(112̄0) PtAuAg₂ surface [R3̄m, #166], 4.2 Å thin film by optB88-vdW => work function Φ 4.70 eV
Cr₃Pd₂, film with its surfaces parallel to the (110) planes, around 8 angstroms thick, outermost chromium swapped out for tantalum by vdW-DF-C09 => work function Φ 4.40 eV